Simulation summary

At the HSE06 hybrid DFT level, a (101̄0) slab of SrZn₂ (space group P6₃/mmc, #194) (film thickness 10.0 Å) (remark: doubtful: it includes the strain energy of another functional's geometry) shows a surface energy of 0.54 J m⁻².
According to HSE06 hybrid DFT, the (010) surface of MgSc5Se6 (space group C2/m) (11.5 Å film) (remark: doubtful: it includes the strain energy of another functional's geometry) has a surface energy of 0.81 J m⁻².
According to HSE06 hybrid DFT, the (100) surface of LaCoO3 (space group Pnma) (5.3 Å film) (remark: doubtful: it includes the strain energy of another functional's geometry) has a surface energy of 1.35 J m⁻².
At the DFT-LDA level, a (101̄0) slab of Hf₃RhCo₂Al₃ (space group P6̄2m, #189) (film thickness 11.9 Å) (remark: doubtful: it includes the strain energy of another functional's geometry) shows a surface energy of 2.40 J m⁻².
According to DFT (PBEsol), a (110) slab of ordered Hg₀.₅Zn₀.₅O (space group I4̄2d, #122) (film thickness 5.3 Å) has a surface energy of 0.51 J m⁻².
According to HSE06 hybrid DFT, the (10-10) surface of VIrGa (space group P-62m) (18.6 Å film) (remark: doubtful: it includes the strain energy of another functional's geometry) has a surface energy of 2.65 J m⁻².
At the DFT (PBEsol) level, a (010) slab of Hf₂ZrIn₃ (space group Cmmm, #65) (film thickness 19.7 Å) shows a surface energy of 1.47 J m⁻².
At the DFT-LDA level, the (101) surface of CaY4Rh5 (space group P4/mmm) (10.0 Å film) (remark: doubtful: it includes the strain energy of another functional's geometry) shows a surface energy of 1.89 J m⁻².